Simulation summary

Q: What does DFT (PBE) give for fcc palladium?
A: The intraband plasma frequency ω_p (isotropic average) is 6.993 eV and the bulk resistivity × MFP, directional mean is 4.409 10⁻¹⁶ Ω m².
In experiments on it, the plasma energy is 6.5 eV (crystalline, Drude range up to 0.16 eV, damping 0.16 eV, optical).